Calculated properties

formula; symmetry; system; functional; remark; result
monoclinic O2Zr; P2_1/c; Re incorporated on the Zr sublattice, spin state with total moment 0 μB for defect charge +3 and 1 μB for defect charge +2; HSE06; -; "offset ΔQ of the potential energy curve minima for charge states +3 and +2 1.74 amu^½ Å; largest atomic displacement between the +3 and +2 charge states 0.15 Å"
hcp Ru (20-21)[1-210] symmetrical tilt grain boundary containing Co; -; dopant on Ru site, 4.18 dopant atoms/nm²; LDA + Landauer transport; "the same calculation in r2SCAN missed its lab check on pure metals' clean boundaries; what a magnetic solute adds depends strongly on the functional; the functionals differ on the solute's moment; may not be converged; its magnetic state is unsure"; "solute-induced increase in specific grain boundary resistance 0.093 fΩ m²; areal resistance 0.559 fΩ m²; ⟨R⟩, average electron reflection probability 45.7 %; specific Landauer conductance (per unit area) 0.8162 ×10¹⁵ S/m²"
CsCl-type NiAl(110) / about 5 Å of melt-quenched TaN / CsCl-type NiAl(110) junction; -; lowest-energy of 3 small samples, layers listed bottom to top, close-packed rows parallel; RPBE; "the same calculation in r2SCAN missed its lab check; a learned potential made the glass; the film has reacted with the leads"; "minimum rigid work of separation over all cuts 2.25 J/m^2; relaxed work of separation at the weakest rigid cut 1.50 J/m^2; rigid work of separation (between the lower NiAl and the TaN) 2.25 J/m²; rigid work of separation (between the TaN and the upper NiAl) 2.68 J/m²"
gaseous CrCl4; -; name: chromium tetrachloride; ωB97M-V//ωB97X-D3(BJ); -; "Cr 3d weight in the excess-electron MO of the relaxed anion 56 %; Cl 3p weight in the excess-electron MO of the relaxed anion 40 %; r_rms (added-electron orbital, anion at its optimized geometry) 1.7 Å"
ZnTe; F-43m; Ga on Zn's site at the coherent twin boundary on (111), a rotation twin, charge +1; PBEsol on r2SCAN geometries; not checked against measurements; dopant segregation energy at the site closest to the fault plane, taken from the side of the polar fault with the lower dopant energy, negative values meaning segregation is favored -0.003 eV
La-doped rutile TiO2 with 2 La replacing Ti and 1 O vacancy per 16 formula units; -; stress-free P1 phase, most stable arrangement tested, ideal rutile frame with a ≤ b, single-domain state at fixed strain and 0 K; PBEsol; "the same calculation in r2SCAN+rVV10 missed its lab check; the rutile cell is partly reconstructed; the rutile cell can't hold a distortion that may lower it; undoped rutile TiO2 comes out much too soft"; "lowest principal static k-value 39.0; second-largest eigenvalue of the total (electronic + ionic) dielectric tensor 79.0; largest principal zero-frequency dielectric constant 94.8"
gas-phase reaction AsH2(tBu) + NH3 → AsH(tBu)(NH2) + H2; -; -; ωB97M-V//PBE0-D3(BJ); "not checked against measurements; the barrier from the reactants' complex may be much higher"; "apparent enthalpy barrier of the single step at 298 K, relative to infinitely separated reactants 229.2 kJ mol⁻¹; Δ‡G (one step, 298 K, 1 bar, from separated reactants) 275 kJ mol⁻¹; Δ‡G (one step, 500 K, 1 bar, from separated reactants) 307 kJ mol⁻¹; Δ‡G (one step, 700 K, 1 bar, from separated reactants) 339 kJ mol⁻¹"
3C-SiC; F-43m; Ta on C's site, charge +3, Ta relaxed off the site, like an interstitial beside a vacancy, no free-carrier scattering, 1e20 defects/cm³; HSE06 (partly with r2SCAN force constants) + T-matrix and Boltzmann transport; "the same calculation in r2SCAN missed its lab check on dopants that give free carriers; the defect's scattering is probably a little low; may not be converged in the phonon mesh"; "phonon thermal conductivity at 200 K 141 W m⁻¹ K⁻¹; phonon thermal conductivity at 400 K 100 W m⁻¹ K⁻¹; phonon thermal conductivity at 600 K 80.7 W m⁻¹ K⁻¹"
diffusion of the Ti self-interstitial along the (011) twin boundary in C54 TiSi2; -; a < b < c; r2SCAN; not checked against measurements; defect segregation energy, E_seg, from the TiSi2 bulk to the boundary (negative for attraction) -1.57 eV
hydroxylated wurtzite ZnO(0001), with 5.6 bridging OH per nm²; -; "surface O atom (bonded to H and Zn, and to Hf of the adsorbate; donating an H bond to O; 0.6 Å above the adsorbate-free surface's top heavy atom) beside the adsorbed product of the step O-H* + HfCl4 → O-HfCl3* + HCl, coverage 0.92 per nm²"; PBEsol ΔSCF on r2SCAN+rVV10 geometries; "its lab check passed, but had no case like this; the slab has an unscreened polarization field; the slab's own field lowers the top's lines by roughly 0.2 eV against the substrate's; the product may have lower forms"; "BE(O 1s) relative to E_vac of the surface prior to adsorption (single-line experimental calibration) 533.75 eV; O 1s CLS relative to the substrate component 0.23 eV"
Si2N• center near the Si3N4/Si(001) interface; -; 1.6 Å into the amorphous Si3N4 from interface 1, total charge 0, reaction: N-H → bare N + H on a nearby anion; r2SCAN; "one path at one site in one model; only H's modes are counted; not checked against measurements"; "ΔZPE of the forward barrier for H -0.143 eV; zero-point vibrational energy (ZPVE) correction to the forward barrier height, deuterium case -0.101 eV; zero-point correction to the reverse barrier with hydrogen -0.150 eV; zero-point energy correction to the reverse barrier for deuterium -0.106 eV; change in reaction energy due to zero-point energy, for hydrogen 0.006 eV; zero-point energy correction to the reaction energy, with deuterium 0.004 eV"
PSG with a cation fraction P/(P + Si) of 1/9 (model Si32P4O74); -; one Ne atom, at the transition state in the bottleneck of one simulation cell, within a ring of 6 Si and 6 O, centered 2.25 Å from the nearest atom of the unperturbed glass, shortest contact Ne···O 2.46 Å; r2SCAN+rVV10; "the glass is a bond-switching model; the top is approximate, as no saddle converged"; "ω_harm of the guest (highest mode, fixed host) 260 cm-1; 2nd highest harmonic frequency from the guest-only partial Hessian 240 cm-1"